{"formula": "trigonal MnVP2", "sg": "P-3m1", "xc": "DFT-PBEsol", "DOS near E_F (about ±0.2 eV) [states/eV per atom]": 0.738, "average electron speed at the Fermi level [10⁵ m/s]": 2.510, "spin polarisation in the vicinity of the Fermi level [%]": -2.27, "maximum atom-resolved spin moment [μB]": 1.719}
{"formula": "fcc Ir", "sg": "Fm-3m", "xc": "DFT (r2SCAN)", "DOS near E_F (about ±0.2 eV) [states/eV per atom]": 0.843, "average electron speed at the Fermi level [10⁵ m/s]": 8.437}
{"formula": "Cu3Se2", "sg": "Cmm2", "case": "-3.6% biaxial strain in the (001) plane", "xc": "SCAN", "DOS near E_F (about ±0.2 eV) [states/eV per atom]": 0.753}
{"formula": "orthorhombic Si4C3Ge", "sg": "Amm2", "case": "+2.4% uniaxial strain along [010]", "xc": "LAK", "DOS near E_F (about ±0.2 eV) [states/eV per atom]": 0.092}
{"formula": "hexagonal Ni2Ge", "sg": "P6_3/mmc", "xc": "LAK", "DOS near E_F (about ±0.2 eV) [states/eV per atom]": 0.592}
{"formula": "monoclinic W3Mo2", "sg": "C2/m", "case": "+1.6% biaxial strain in the (001) plane, other dimensions held", "xc": "DFT (r2SCAN)", "DOS near E_F (about ±0.2 eV) [states/eV per atom]": 0.471, "E(ε) − E(0) [meV per atom]": 16.60, "mean in-plane stress σ_∥ (positive = tensile) [GPa]": 10.40}
{"formula": "rhombohedral AgCu3Ni2Sn2", "sg": "R3m", "xc": "DFT-PBE", "DOS near E_F (about ±0.2 eV) [states/eV per atom]": 0.402}
{"formula": "Heusler YAu2In", "sg": "Fm-3m", "xc": "DFT (LDA)", "DOS near E_F (about ±0.2 eV) [states/eV per atom]": 0.388, "average electron speed at the Fermi level [10⁵ m/s]": 8.567}